DFT results

Nb2N in P-31m, dissolved In, rich limits set by the pure elements or spontaneous vacancies, ignoring other compounds / optB86b-vdW on r2SCAN geometries (remark: the same calculation in r2SCAN missed its lab check) / equilibrium Ea for Nb-vacancy-assisted diffusion from the ground-state site, Nb-rich 6.00 eV / N-rich equilibrium activation enthalpy of diffusion via V_Nb, with its most stable site as the zero of energy 4.43 eV
columbium carbide in Fm-3m, Ga impurity, rich limits set by the pure elements or spontaneous vacancies, ignoring other compounds / optB86b-vdW on r2SCAN geometries (remark: the same calculation in r2SCAN missed its lab check; this route is in doubt) / equilibrium Ea for Nb-vacancy-assisted diffusion from the ground-state site, Nb-rich 7.90 eV / Nb-rich equilibrium activation enthalpy of diffusion via V_C, with its most stable site as the zero of energy 3.44 eV / C-rich equilibrium activation enthalpy of diffusion via V_Nb, with its most stable site as the zero of energy 7.78 eV / equilibrium Ea for C-vacancy-assisted diffusion from the ground-state site, C-rich 3.81 eV